| formula | symmetry | functional | formation energy from the elements [eV/atom] |
|---|---|---|---|
| CaBi4Cu3O12 | Im-3 | r2SCAN+U | -1.22 |